rock-salt tin(II) telluride, (110) surface plane, 11.3 Å thick film by MS2 → work function 4.4 eV [experimental value: SnTe (cubic, Fm-3m): work function 5.4 eV (298 K)]
rhombohedral CuCoSi$_4$ in R-3m, (11-20) surface plane, 3.9 Å thick film by DFT (PBEsol) → work function 4.6 eV